First-principles data

Task: estimate the MACE-MPA-0 (machine-learned potential) result for neutral Vac_Rb (17-fold site) in Rb2ZnAsH (P21/m, #11) (relative to the pure elements, supercell of 30 atoms).
Answer: defect formation energy 1.00 eV

Q: What does HSE06 give for a neutral Sn vacancy in Y6CoSn2 (P31m) (27-atom cell, from the pure elements) (remark: doubtful: it includes the strain energy of another functional's geometry)?
A: The defect formation energy is 3.02 eV.

Q: What does PET-OMAD-S (machine-learned potential) give for neutral Vac_Y (7-fold site) in Y2CuSe (P21/m, #11) (relative to the pure elements, supercell of 32 atoms)?
A: The defect formation energy is 2.69 eV.

Q: What does r2SCAN+D3(BJ)+SOC give for a neutral Au-on-Nb antisite in NbAuAl (P-6m2) (36-atom cell, from the pure elements) (remark: doubtful: it includes the strain energy of another functional's geometry)?
A: The defect formation energy is 0.23 eV.

Task: estimate the rMS-RPBEl result for neutral Vac_S in In3GaS3Se3 (R3, #146) (relative to the pure elements, supercell of 40 atoms) (remark: doubtful: it includes the strain energy of another functional's geometry).
Answer: defect formation energy 1.51 eV

Task: estimate the r2SCAN result for neutral Vac_Bi (next to 6 Au and 1 Ge) in Au4GeBi2 (P21/m, #11) (relative to the pure elements, supercell of 28 atoms) (remark: doubtful: it includes the strain energy of another functional's geometry).
Answer: defect formation energy 0.40 eV

Task: estimate the PET-OMAD-S (machine-learned potential) result for neutral N_i in Zr5TiN6 (P-3m1, #164) (relative to the pure elements, supercell of 36 atoms).
Answer: defect formation energy 3.19 eV

Task: estimate the mBEEF result for neutral Vac_Sn (site 2 of 6) in ordered Sn0.6Ge0.4 (Cm, #8) (in the germanium-rich limit, using a cell of 30 atoms) (remark: doubtful: it includes the strain energy of another functional's geometry).
Answer: defect formation energy 2.24 eV

Task: estimate the LDA result for neutral Vac_Ni in ZrNi4Cu (F-43m, #216) (relative to the pure elements, supercell of 24 atoms) (remark: doubtful: it includes the strain energy of another functional's geometry).
Answer: defect formation energy 2.05 eV

Q: What does r2SCAN give for neutral Ta_W in HfTaW2Si2 (Fmm2, #42) (relative to the pure elements, supercell of 36 atoms)?
A: The defect formation energy is -0.77 eV.

Q: What does MS-PBEl give for a neutral Si vacancy (next to 4 Si) in Ge3Si5 (I-42m) (64-atom cell, Ge-rich) (remark: doubtful: it includes the strain energy of another functional's geometry)?
A: The defect formation energy is 4.21 eV.

Task: estimate the PBEsol result for neutral H_i in NiAuIn4 (P4/mmm, #123) (relative to the pure elements, supercell of 24 atoms).
Answer: defect formation energy 0.22 eV

Q: What does revTPSS give for a neutral Ru vacancy (14-fold site) in Ru3GeSi2 (P4/mmm) (24-atom cell, from the pure elements) (remark: doubtful: it includes the strain energy of another functional's geometry)?
A: The defect formation energy is 2.42 eV.

Task: estimate the PBEsol result for neutral Pd_Sc in Sc3Rh2PdGa3 (P31m, #157) (relative to the pure elements, supercell of 27 atoms).
Answer: defect formation energy 1.19 eV

Q: What does r2SCAN+SOC give for neutral Vac_Pt in ZrPtSi (P63mc, #186) (relative to the pure elements, supercell of 36 atoms) (remark: doubtful: it includes the strain energy of another functional's geometry)?
A: The defect formation energy is 2.65 eV.

Task: estimate the HSE06 result for neutral He_i in Sc5CuS8 (F-43m, #216) (relative to the pure elements, supercell of 28 atoms) (remark: doubtful: it includes the strain energy of another functional's geometry).
Answer: defect formation energy 0.54 eV

Task: estimate the PBEsol result for neutral Ag_Al (next to 2 Ag and 10 Cu) in Ag2Cu7Al3 (Imm2, #44) (relative to the pure elements, supercell of 36 atoms).
Answer: defect formation energy 1.08 eV

Task: estimate the PBEsol result for neutral Ca_i in CaFeB (P4/nmm, #129) (relative to the pure elements, supercell of 24 atoms).
Answer: defect formation energy 2.71 eV

Task: estimate the PBEsol result for neutral Vac_Ge in Rh2ZnGe (Fm-3m, #225) (relative to the pure elements, supercell of 32 atoms) (remark: doubtful).
Answer: defect formation energy 1.29 eV

Q: What does r2SCAN+D4 give for a neutral As-on-In antisite in InGa3PAs3 (Pmm2) (32-atom cell, from the pure elements)?
A: The defect formation energy is 2.26 eV.

Task: estimate the LDA result for neutral Vac_Pb (next to 5 Se and 1 Te) in Pb5CdSe3Te3 (P1, #1) (relative to the pure elements, supercell of 24 atoms).
Answer: defect formation energy 1.88 eV

Q: What does HSE06 give for neutral O_i in InGaNAs (Cm, #8) (relative to the pure elements, supercell of 32 atoms) (remark: doubtful: it includes the strain energy of another functional's geometry)?
A: The defect formation energy is -1.44 eV.

Task: estimate the LDA result for neutral Te_Pb (site 5 of 6) in Pb6Cd2SeTe7 (Pm, #6) (relative to the pure elements, supercell of 32 atoms) (remark: doubtful: it includes the strain energy of another functional's geometry).
Answer: defect formation energy 1.15 eV

Task: estimate the HSE06 result for neutral Cl_i in MgMnBi2S4Cl2 (C2/m, #12) (relative to the pure elements, supercell of 30 atoms) (remark: not the ground state; doubtful: it includes the strain energy of another functional's geometry).
Answer: defect formation energy 1.67 eV

Task: estimate the LDA result for a neutral Sb vacancy (next to 3 Sn) in BaGaSnSb3 (P21/m) (24-atom cell, from the pure elements) (remark: doubtful: it includes the strain energy of another functional's geometry).
Answer: defect formation energy 1.50 eV

Task: estimate the PBEsol result for neutral Zn_Au in Ba4Rh2AuZn (P-6m2, #187) (relative to the pure elements, supercell of 32 atoms).
Answer: defect formation energy 0.05 eV

Q: What does PET-OMat-S (machine-learned potential) give for neutral Vac_Se in K2PdSe2 (Immm, #71) (relative to the pure elements, supercell of 35 atoms)?
A: The defect formation energy is 2.36 eV.

Task: estimate the HSE06 result for neutral Vac_Si (site 2 of 7) in ordered Ge0.5Si3.5C (R3m, #160) (relative to the pure elements, supercell of 30 atoms) (remark: doubtful: it includes the strain energy of another functional's geometry).
Answer: defect formation energy 2.40 eV

Q: What does SevenNet-l3i5 (machine-learned potential) give for a neutral Nb-on-Hf antisite in Hf4NbN4 (I4/m) (36-atom cell, from the pure elements)?
A: The defect formation energy is 1.20 eV.

Task: estimate the PBEsol result for neutral Rh_i in Na2LiRhCl6 (R3, #146) (relative to the pure elements, supercell of 30 atoms).
Answer: defect formation energy 3.08 eV

Task: estimate the r2SCAN+D3(BJ) result for neutral Vac_In (site 1 of 3) in In3Ga5Se6S2 (P3m1, #156) (relative to the pure elements, supercell of 48 atoms).
Answer: defect formation energy 2.48 eV

Q: What does SG4 give for neutral Ta_Mo in TaNb6MoC4 (P3m1, #156) (relative to the pure elements, supercell of 48 atoms) (remark: doubtful: it includes the strain energy of another functional's geometry)?
A: The defect formation energy is -0.66 eV.